Simulation summary

Crystal & Symmetry & Theory & Result \\
\hline
C$_2$SiTi & P3m1 & DFT (PBE) & formation energy -0.1 eV per atom \\
AgCo$_2$Rh & P3m1 & AM05 & density of states within about 0.2 eV of the Fermi level 0.807 states/eV per atom; mean Fermi velocity 3.659 10⁵ m/s; spin polarisation near the Fermi level -20.60 %; largest spin moment on one atom 1.734 μB \\